Computed values

- NaI(100) [Fm3̄m]/CuGaS₂(110) [I4̄2d] interface, coincidence cell 2: r2SCAN+rVV10 with HSE06 band edges valence-band edge of NaI above that of CuGaS₂ -1.10 eV, conduction-band edge of NaI above that of CuGaS₂ 1.18 eV
- K₂Se(110) [Fm3̄m]/SiO₂(101̄0) [P3₂21] interface, coincidence cell 2: r2SCAN+rVV10 with HSE06 band edges valence-band edge of K₂Se above that of SiO₂ 3.78 eV, conduction-band edge of K₂Se above that of SiO₂ -1.12 eV
- P-4m2 AlInP2(100) [zincblende (110)] on Pnma MoO3(100): r2SCAN+rVV10 with HSE06 band edges valence-band edge of AlInP₂ above that of MoO₃ 2.72 eV, conduction-band edge of AlInP₂ above that of MoO₃ 1.70 eV
- Ag₃PS₄(010) [Pmn2₁]/GeTe(111) [Fm3̄m] interface: r2SCAN+rVV10 with HSE06 band edges valence-band edge of Ag₃PS₄ above that of GeTe -1.20 eV, conduction-band edge of Ag₃PS₄ above that of GeTe 0.817 eV
- GeS(100) [Pnma]/NaCl(110) [Fm3̄m] interface: r2SCAN+rVV10 with HSE06 band edges valence-band edge of GeS above that of NaCl 2.66 eV, conduction-band edge of GeS above that of NaCl -2.33 eV
- NbFeSb(100) [F4̄3m]/BaSnO₃(100) [Pm3̄m] interface, coincidence cell 2: r2SCAN+rVV10 with HSE06 band edges valence-band edge of NbFeSb above that of BaSnO₃ 2.56 eV, conduction-band edge of NbFeSb above that of BaSnO₃ 1.23 eV
- RuSe₂(100) [Pa3̄]/SrTiO₃(100) [Pm3̄m] interface: r2SCAN+rVV10 with HSE06 band edges valence-band edge of RuSe₂ above that of SrTiO₃ 1.54 eV, conduction-band edge of RuSe₂ above that of SrTiO₃ -0.567 eV
- KN₃(001) [I4/mcm]/Si(100) [Fd3̄m] interface: r2SCAN+rVV10 with HSE06 band edges valence-band edge of KN₃ above that of Si -1.85 eV, conduction-band edge of KN₃ above that of Si 2.55 eV
- I4/mmm Tb2O2Te(101) on P42/m La2Pd2O5(100): r2SCAN+rVV10 with HSE06 band edges (remark: 4f levels left out) valence-band edge of Tb₂O₂Te above that of La₂Pd₂O₅ 1.71 eV, conduction-band edge of Tb₂O₂Te above that of La₂Pd₂O₅ 0.613 eV
- Rb₂O(111) [Fm3̄m]/InP(110) [F4̄3m] interface: r2SCAN+rVV10 with HSE06 band edges valence-band edge of Rb₂O above that of InP 0.996 eV, conduction-band edge of Rb₂O above that of InP 2.36 eV
- TlInS₂(0001) [P6₃/mmc]/CuInS₂(101) [I4̄2d] interface: r2SCAN+rVV10 with HSE06 band edges valence-band edge of TlInS₂ above that of CuInS₂ 0.187 eV, conduction-band edge of TlInS₂ above that of CuInS₂ -0.218 eV
- SrTe(100) [Fm3̄m]/MgTa₂O₆(100) [P4₂/mnm] interface: r2SCAN+rVV10 with HSE06 band edges valence-band edge of SrTe above that of MgTa₂O₆ 3.31 eV, conduction-band edge of SrTe above that of MgTa₂O₆ 1.06 eV
- CaHBr(001) [P4/nmm]/GaAs(100) [F4̄3m] interface, coincidence cell 2: r2SCAN+rVV10 with HSE06 band edges valence-band edge of CaHBr above that of GaAs -2.63 eV, conduction-band edge of CaHBr above that of GaAs 1.22 eV
- PbS(111) [Fm3̄m]/PbF₂(111) [Fm3̄m] interface: r2SCAN+rVV10 with HSE06 band edges valence-band edge of PbS above that of PbF₂ 3.57 eV, conduction-band edge of PbS above that of PbF₂ -1.41 eV
- YCuS₂(100) [Pnma]/ZnS(110) [F4̄3m] interface: r2SCAN+rVV10 with HSE06 band edges valence-band edge of YCuS₂ above that of ZnS 0.491 eV, conduction-band edge of YCuS₂ above that of ZnS -0.262 eV
- P-3m1 Pr2O2Se(01-11) on C2/c BiVO4(11-1): r2SCAN+rVV10 with HSE06 band edges (remark: 4f levels left out) valence-band edge of Pr₂O₂Se above that of BiVO₄ 1.83 eV, conduction-band edge of Pr₂O₂Se above that of BiVO₄ 1.69 eV